At the r2SCAN meta-GGA level, an O atom (bonded to 1 In and 3 Zn; 3.87 Å from the defect) at an O vacancy holding two H (charge +2; as one H on metal and a hydroxyl; the missing O was bonded to 3 Ga; nearest metals Ga at 1.6 Å, Ga at 2.1 Å, Ga at 2.7 Å, Ga at 2.9 Å and In at 3.4 Å) in InGaZnO4 (amorphous, quench rate = 3 K/ps) (remark: such values missed their lab check; a learned potential made the glass; includes a lasting rearrangement of the glass) shows a C_Q (e²qQ/h) of ¹⁷O of 2.37 MHz and an asymmetry parameter η of the electric field gradient tensor of 0.43.